Computed values

Ti2AlN (R3m)
functional: BEEF-vdW
remark: doubtful: it includes the strain energy of another functional's geometry
E_form: -1.11 eV/atom

K2GaYO4 (P2/m)
functional: DFT-PBEsol
E_form: -2.21 eV/atom

Ru2TiMoSi4 (Pm)
functional: DFT (r2SCAN)
E_form: -0.46 eV/atom

In8P7As (P3m1)
functional: optB86b-vdW
remark: doubtful: it includes the strain energy of another functional's geometry
E_form: -0.18 eV/atom

KNaZnTe2 (I-4m2)
functional: DFT (r2SCAN)
E_form: -0.88 eV/atom

Sr2Pd3In (R-3m)
functional: optB88-vdW
E_form: -0.65 eV/atom

lithium zinc phosphide (P63mc)
functional: DFT-PBEsol
E_form: -0.53 eV/atom

TaAlC2 (P4/mmm)
functional: DFT (r2SCAN)
E_form: -0.23 eV/atom

MgYNO (P4/mmm)
functional: r2SCAN+rVV10
E_form: -2.41 eV/atom

Sc2AgF8 (C2/m)
functional: PET-MAD-S 1.6 (machine-learned potential)
E_form: -3.38 eV/atom

RbCu2AgTeSe (Cm)
functional: MS2
remark: doubtful: it includes the strain energy of another functional's geometry
E_form: -0.30 eV/atom

KLi2As (R3m)
functional: DFT (r2SCAN)
E_form: -0.71 eV/atom

Mo2Ni (I4/mcm)
functional: DFT (r2SCAN)
E_form: 0.10 eV/atom

Sc2Ge (P-3m1)
functional: rVV10
E_form: -0.20 eV/atom

In4BPAs4 (Imm2)
functional: DFT-PBEsol
E_form: 0.04 eV/atom

HfNbPd4 (Pmmm)
functional: TM
remark: doubtful: it includes the strain energy of another functional's geometry
E_form: -0.57 eV/atom

Hf3TaBi2P2 (P3m1)
functional: hybrid DFT (HSE06)
E_form: -0.77 eV/atom

BaPdHgGa (R3m)
functional: DFT (r2SCAN)
E_form: -0.55 eV/atom

AgHg2AlSe4 (I-42m)
functional: SevenNet-l3i5 (machine-learned potential)
E_form: -0.42 eV/atom

Pb2GeSn (R-3m)
functional: vdW-DF-C09
E_form: 0.26 eV/atom

TiTaWMo (Pm)
functional: DFT (LDA)
E_form: -0.09 eV/atom

Li2PbGeS4 (I-42m)
functional: DFT-PBEsol
E_form: -0.85 eV/atom

HfZr3C4 (I4/mmm)
functional: DFT (r2SCAN)
E_form: -1.08 eV/atom

silicon diselenide (I-42d)
functional: DFT-PBEsol
E_form: -0.41 eV/atom
experiment: SiSe2 (phase not stated): formation enthalpy = -177.6 kJ/mol (single crystal, 298.15 K, fluorine combustion calorimetry)